gaseous Ti(NEtMe)2, name: bis(ethylmethylamido)titanium
functional: G0W0@ωB97X-D3(BJ)//ωB97X-D3(BJ)
remark: not checked against measurements
ionization energy of occupied level 19, counted from the highest, degenerate levels grouped: 21.3 eV
ionization energy of occupied level 20, counted from the highest, degenerate levels grouped: 23.7 eV
ionization energy of occupied level 21, counted from the highest, degenerate levels grouped: 26.8 eV

gaseous VH(vinyl)3, name: hydridotrivinylvanadium
functional: G0W0@ωB97X-D3(BJ)//ωB97X-D3(BJ)
remark: not checked against measurements
ionization energy of occupied level 19, counted from the highest, degenerate levels grouped: 19.2 eV
ionization energy of occupied level 20, counted from the highest, degenerate levels grouped: 23.2 eV
ionization energy of occupied level 21, counted from the highest, degenerate levels grouped: 24.6 eV

gaseous HfCl3(acac), name: (acetylacetonato)trichlorohafnium
functional: G0W0@ωB97X-D3(BJ)//ωB97X-D3(BJ)
remark: not checked against measurements
ionization energy of occupied level 19, counted from the highest, degenerate levels grouped: 17.3 eV
ionization energy of occupied level 20, counted from the highest, degenerate levels grouped: 17.8 eV
ionization energy of occupied level 21, counted from the highest, degenerate levels grouped: 19.0 eV
ionization energy of occupied level 22, counted from the highest, degenerate levels grouped: 20.4 eV
ionization energy of occupied level 23, counted from the highest, degenerate levels grouped: 23.7 eV
ionization energy of occupied level 24, counted from the highest, degenerate levels grouped: 23.8 eV

gaseous RuBr(CO)4, name: bromotetracarbonylruthenium
functional: G0W0@ωB97X-D3(BJ)//ωB97X-D3(BJ)
remark: not checked against measurements
ionization energy of occupied level 19, counted from the highest, degenerate levels grouped: 35.7 eV